Calculated properties

* β-Si3N4(0001) with 6.0 NH2 and 6.0 NH per nm², reaction N-H* + Sn(NMe2)4 → N-Sn(NMe2)3* + HNMe2 (first ligand exchange), 1.50 nm² cell: r2SCAN+rVV10 q$_B$(reacting H, TS) 0.48 e, q$_B$(reacting Sn, TS) 2.17 e
* monoclinic HfO2 [P21/c], Se on O's site, on the O site with 3 Hf neighbours at a mean 2.08 Å, net spin 0 μB at charge +6 and 1 μB at charge +5, in a metastable form at charge +5: HISS (remark: it has rearranged away from the named sites; one charge is never the lowest (negative U); an unsure charge correction) mass-weighted atomic displacement between the relaxed +6 and +5 charge states 4.12 amu^½ Å, largest shift in atomic position between the relaxed +6 and +5 charge states 0.33 Å
* gaseous SiH3I, name: iodosilane: r2SCAN-D4//ωB97X-D3(BJ) adiabatic ionisation energy 9.47 eV
* clean (110) surface of molybdenum, bis(cyclopentadienyl)dihydridomolybdenum adsorbed on a full inhibitor layer of acetic acid (bound by AcOH → C2H3O* + O* + ½ H2; 3.9 per nm²), less one molecule per cell,, simulation cell cross-section 1.54 nm²: optB88-vdW//r2SCAN+rVV10 (remark: not checked against measurements) energy of molecular adsorption, with negative values meaning bound -1.24 eV
* Hf$_{0.5}$Zr$_{0.5}$O$_2$, polar orthorhombic phase (Pca21), Hf$_{16}$Zr$_{16}$O$_{64}$ SQS (one configuration), (001) film strained biaxially by -1%, collective polarization reversal with role reversal of polar and spacer layers: PBEsol (remark: not checked against measurements) ferroelectric switching barrier 61.3 meV per formula unit, ferroelectric polarization P$_s$ along c, half of the total reversal 2P_s 57.6 μC/cm²
* one Ag atom on free-standing graphene with a single C vacancy, at 2% biaxial tension, at the transition state for passing through: r2SCAN+rVV10 absolute out-of-plane displacement from the sheet mid-plane 0.00 Å, Bader charge on the Ag atom 0.57 e, Hirshfeld atomic spin moment, Ag 0.09 μ_B, N↑ − N↓ 1 μ_B, minimum Ag–C distance 1.86 Å, deformation energy of the sheet 2.31 eV
* titanium disilicide [#70], point defect Ru$_{Si}$, cell axes in order of increasing length a, b, c: r2SCAN (remark: not checked against measurements) E$_f$ − E$_f$,min for Ru sites, Ti-rich limit bounded by zero native defect formation energy 0.07 eV, E$_f$ − E$_f$,min for Ru sites, Si-rich limit bounded by zero native defect formation energy 5.55 eV, relative formation energy of Ru (most stable site = 0) at chemical potentials midway between the two limits 2.81 eV
* wurtzite AlN with 8.33% La on the cation sublattice, the La atoms occupying only every other basal plane, fully relaxed Al$_{44}$La$_4$N$_{48}$ supercell: r2SCAN+rVV10 cell volume normalised by the number of cation sites 22.22 Å³, unit-cell c/a ratio 1.604, mean wurtzite u value 0.3812
* 4H-silicon carbide [#186], point defect B$_{C}$, 4H polytype, charge 0, spin 1/2, on the quasi-cubic site of C, about C1 symmetry, nucleus: C with 4 Si at 1.87 to 1.89 Å, 3.07 Å from the atom with the most spin: r2SCAN on HSE06 geometries net unpaired spin inside the atomic Voronoi polyhedron 0.026 electrons
* CF$_4$ adsorbed on bare θ-TaN(0001), ending in Ta, associative (non-dissociative) adsorption at 1.12 nm⁻²: r2SCAN+rVV10 (remark: the surface is metastable, as it has a lower form) minimum nonbonded F(ads)···Ta(surf) distance 3.59 Å, largest adsorption-induced change in C-F bond length -0.002 Å
* reaction Zn(Me-amd)(C2H5)* → Zn(Me-amd)* + C2H5* on Cu(111), Me-amd: N,N'-dimethylacetamidinate: RPBE//rev-vdW-DF2 (remark: only an estimate, as no saddle converged; a reactant or product has no intact minimum) transition-state energy relative to the gas-phase reactant 0.80 eV
* Ru(PF$_3$)$_4$_ads on ruthenium (0001): rev-vdW-DF2 (remark: some starts fell apart, so it may be short-lived) Bader charge on the adsorbate (net) -0.55 e, ΔΦ (after minus before adsorption) at one adsorbate per 1.59 nm² 0.16 eV, ω$_{max}$ of the adsorbate (harmonic) 864 1/cm
* gas-phase DEA reaction SnOI$_2$ + e⁻ → SnI$_2$⁻ + O: r2SCAN-D4//ωB97X-D3(BJ) (remark: not checked against measurements) 0 K thermochemical threshold energy 0.76 eV
* Ti_4 cluster on the clean AlN(10$\bar{1}$0) surface, most stable cluster geometry obtained, surface reaction not included: r2SCAN+rVV10 (remark: this method missed its lab check; the flat form isn't level) per-atom dissociation energy of the supported cluster into isolated adatoms 0.40 eV, detachment energy of one atom to an isolated adatom 0.72 eV, energy per metal atom referenced to the bulk phase of the metal 0.83 eV, per-atom atomisation energy of the adsorbed cluster into gas-phase atoms, leaving the clean slab 4.05 eV
* aqueous [ZnCl4]²⁻, tetrahedral, singlet: ωB97M-V/SMD//B3LYP-D4 with no outer waters IAO partial charge of Zn 1.40 e, average IAO charge per Cl ligand -0.85 e
* bare a-InGaZnO$_4$ surface, C atom (bonded to 2 H, C and Zn, and to Zn of the surface) of intact adsorbed ZnEt2, coverage 0.86 × 10¹⁴ cm⁻²: r2SCAN ΔSCF on r2SCAN+rVV10 geometries (remark: its lab check passed, but had no case like this; one small patch, and a learned potential made the glass; at best metastable, as a reacted form is lower) E$_B$(C 1s) (adsorbate-free surface E$_{vac}$ = 0, calibrated to one experimental line) 290.28 eV